Computed values

Calculations on Ag3Cu3Sn2 (Pmm2) (+2% biaxial strain in the (001) plane) with PBEsol yield a lattice parameter a of 4.580 Å, a unit-cell parameter b of 5.917 Å, a length of lattice vector c of 4.827 Å, a density of 9.543 g/cm³, an average nearest-neighbor distance ⟨d_NN⟩ of 2.726 Å and a shortest Ag–X distance (X in the first shell) of 2.715 Å. With PBEsol, we obtain for a 2D slab of SnSb2Te4 a lattice parameter a of 4.290 Å, an average nearest-neighbor distance ⟨d_NN⟩ of 3.036 Å, a thickness between the outermost atoms of 11.01 Å, a shortest Sn–X distance (X in the first shell) of 3.111 Å and a longest center-to-vertex distance in the Sn coordination polyhedron of 3.111 Å. Calculations on Pb2ZrTiO6 (P4/mmm) with PBEsol yield a lattice parameter a of 5.685 Å, a length of lattice vector c of 4.060 Å, a density of 8.220 g/cm³, an average nearest-neighbor distance ⟨d_NN⟩ of 2.149 Å, a shortest Pb–X distance (X in the first shell) of 2.842 Å and a longest center-to-vertex distance in the Pb coordination polyhedron of 2.858 Å. Calculations on HfTaSnS6 (P3m1) (at 4 GPa) with PBE+D3(BJ) yield a lattice parameter a of 3.478 Å, a length of lattice vector c of 16.48 Å, a density of 6.449 g/cm³ and an average nearest-neighbor distance ⟨d_NN⟩ of 2.503 Å. With PBE, we obtain for HfCrCN (R3m) (at 5 GPa) a lattice parameter a of 3.137 Å, a length of lattice vector c of 14.64 Å, a density of 10.24 g/cm³ and an average nearest-neighbor distance ⟨d_NN⟩ of 2.141 Å. Calculations on YSc3Al2N6 (C2) (-2% biaxial strain in the (001) plane) with PBE yield a lattice parameter a of 5.423 Å, a unit-cell parameter b of 9.196 Å, a length of lattice vector c of 5.550 Å, a density of 4.632 g/cm³, an average nearest-neighbor distance ⟨d_NN⟩ of 2.123 Å and a shortest N–X distance (X in the first shell) of 2.033 Å. Calculations on ordered TaAs0.5P0.5 (Imm2) (+1% biaxial strain in the (001) plane) with PBE yield a lattice parameter a of 3.413 Å, a unit-cell parameter b of 3.454 Å, a length of lattice vector c of 11.49 Å, a density of 11.47 g/cm³, an average nearest-neighbor distance ⟨d_NN⟩ of 2.570 Å and a shortest P–X distance (X in the first shell) of 2.536 Å. With PBE, we obtain for FeNi2TeO6 (R3) (+1% biaxial strain in the (0001) plane) (remark: not the ground state) a lattice parameter a of 5.281 Å, a length of lattice vector c of 13.78 Å, a density of 5.937 g/cm³, an average nearest-neighbor distance ⟨d_NN⟩ of 2.026 Å, a shortest Fe–X distance (X in the first shell) of 1.998 Å and a longest center-to-vertex distance in the Fe coordination polyhedron of 2.214 Å.